First-principles data

PBEsol gives Ba2AuN (space group R3m, No. 160) a volume of 27.0 Å^3/atom. LAK predicts that TlGaPAs (space group R3m) (remark: doubtful: it includes the strain energy of another functional's geometry) has a formation enthalpy of -0.09 eV per atom. MACE-MPA-0 (machine-learned potential) predicts that Ti2SiO (space group R3m) (remark: doubtful: it relaxed to a cell whose proportions differ from the given one's by over 8%) has a compression modulus of 181 GPa. PBEsol+SOC gives Fe3Co4Ge (space group P4/mmm) (at 2 GPa) a net magnetization of 1.80 Bohr magnetons per atom. PBEsol on HSE06 bands + SOC predicts that magnesium boron nitride (Mg3BN3) (space group P4/mmm, No. 123) (+1% equibiaxial strain in (001)) has a μn (directional avg., T = 300 K) of 166.5 cm²/(V s), an average electron mobility in the strained plane at 300 K of 200.1 cm²/(V s) and an out-of-plane component of the electron mobility μn under in-plane strain (300 K) of 99.42 cm²/(V s). rev-vdW-DF2 gives ScHfZnGa (space group P4mm, No. 99) a DOS within ~0.2 eV of EF of 0.371 states/eV per atom and an average electron speed at the Fermi level of 2.766 10⁵ m/s. TASK gives BaCaW2S8 (space group I-4, No. 82) an electron effective mass of 1.17 mₑ. r2SCAN+rVV10 gives MgFeF6 (space group R-3, No. 148) (+0.8% equibiaxial strain in (0001)) a net magnetization of 0.50 Bohr magnetons per atom. HSE06 predicts that HfTaGe (space group Fmmm, No. 69) has a DOS within ~0.2 eV of EF of 0.416 states/eV per atom. PBEsol gives ZrTiHfN3 (space group Imm2, No. 44) a compression modulus of 275 GPa. r2SCAN+D4+SOC predicts that CsAuTe2Se (space group C2/c, No. 15) has a formation enthalpy of -0.50 eV per atom. evGW0@r2SCAN predicts that NaLiTeO4 (space group I-4, No. 82) (+0.8% uniaxial deformation along [110]) has a calculated Eg^dir of 7.067 eV.